Simulation summary

NaLiTi2S4 [#10], 1/1 SL / HSE06 hybrid DFT / ΔE_f: -1.49 eV per atom
Ca2PdIrIn [#47], 1/1 SL / SOGGA11 / N(E) within ~0.4 eV of E_F: 0.442 states/eV per atom
Ru2Al3 [I4/mmm] / BEEF-vdW / ΔE_f: -0.71 eV per atom
Zr4SeS [#12] / r2SCAN meta-GGA / average volume per atom: 21.2 Å³/atom
BaCa2Zn2CdIn [#166], 2/2 SL / r2SCAN meta-GGA / calculated energy gap: 0.00 eV
Ta2Zr2In2AlGa [P4mm], 3 + 3 superlattice / r2SCAN meta-GGA (remark: doubtful: differences from other cells or methods may come from unequal k-meshes, smearings or other settings) / N(E) within ~0.4 eV of E_F: 0.418 states/eV per atom
MoP2 [#36] / DFT-LDA / N(E) within ~0.4 eV of E_F: 0.189 states/eV per atom
Pb2Bi2S5, 2D sheet / DFT-LDA / CBM depth below vacuum: 5.53 eV
Mg2ScN [#166] / OFR2 (remark: doubtful: it includes the strain energy of another functional's geometry) / ΔE_f: -0.38 eV per atom
Pt2Cu3Ag3 [#166], 2/2 SL / vdW-DF2 / calculated energy gap: 0.00 eV
Mo2CoCu [Pmm2] / DFT-LDA / calculated energy gap: 0.00 eV
Pd2NiPtSi2 [Pmm2], 3 + 3 superlattice / r2SCAN meta-GGA / ΔE_f: -0.65 eV per atom
CuNi [#164], 2/2 SL / GGA-PBEsol / magnetic moment: 0.18 Bohr magnetons per atom
Y2SnGe [Amm2], 1 + 1 superlattice / r2SCAN meta-GGA / density: 6.091 g cm⁻³ / average distance from each atom to its closest neighbor: 2.926 Å / unit cell dimension a: 4.112 Å / unit-cell edge length b: 4.408 Å / unit-cell edge length c: 11.11 Å / avg. distance from Sn to its 9 NNs: 3.079 Å
LaRu2AsSi [#107] / PBEsol+DMFT / largest persistent d-electron local moment in the paramagnet: 0.071 μ_B / highest instantaneous on-site magnetic moment of the d electrons: 1.450 μ_B / mass enhancement factor: 1.079
wolframite-type InVO4 [#13] / BEEF-vdW / ΔE_f: -2.00 eV per atom
La4GePTe2 [Cmmm] / r2SCAN meta-GGA / unit cell dimension a: 8.982 Å / unit-cell edge length b: 12.65 Å / unit-cell edge length c: 4.489 Å / density: 5.954 g cm⁻³ / average distance from each atom to its closest neighbor: 3.157 Å / avg. distance from La to its 6 NNs: 3.171 Å
Ti4ZnRh [#123], 1/1 SL / r2SCAN meta-GGA / ΔE_f: -0.44 eV per atom
SiGeO4 [#4], 4/4 SL / HSE06 hybrid DFT / electron band mass: 0.70 m_e
HfTiCo2Pd2In2 [#129], 2/2 SL / PET-OMat-S (machine-learned potential) / average volume per atom: 16.0 Å³/atom
WNbSe4 [#187] / r2SCAN+D3(BJ) / density: 7.717 g cm⁻³ / average distance from each atom to its closest neighbor: 2.562 Å / unit cell dimension a: 3.376 Å / unit-cell edge length c: 12.92 Å / avg. distance from Se to its 3 NNs: 2.562 Å
ZrCuGa [#194] / OFR2 / ΔE_f: -0.47 eV per atom
GaBiS [#12] / r2SCAN+D3(BJ) / calculated energy gap: 0.30 eV
VZnAl2 [I-4m2] / vdW-DF / N(E) within ~0.4 eV of E_F: 0.597 states/eV per atom